When a Na(Mg)-N(O) pair in MgO (charge +3, spin 1/2, about C1 symmetry, nucleus: N with 2 O at 1.36 to 1.37 Å, 3 Mg at 1.96 to 2.35 Å and 1 Na at 2.31 Å, part of the defect and with the most spin) is calculated with r2SCAN on HSE06 geometries (remark: in a test radical the isotropic part was over 25% off the all-electron value), the isotropic hyperfine parameter A_iso of ¹⁴N is 48.3 MHz and the axial part b of the ¹⁴N hyperfine interaction (A∥ = a_iso + 2b) is 35.4 MHz.
When a N(O)-Li(Ga) pair in beta-Ga₂O₃ (defect charge 0, electron spin 1/2, O site with 3 O–Ga bonds averaging 1.91 Å and Ga site with 6 Ga–O bonds averaging 2.00 Å, symmetry approx. C1) is calculated with HSE06 hybrid DFT, the total spin-up minus spin-down population of the Ga atoms is 0.00 electrons, the total spin-up minus spin-down population of the Li atoms is 0.00 electrons, the total spin-up minus spin-down population of the N atoms is 0.72 electrons and the total spin-up minus spin-down population of the O atoms is 0.28 electrons.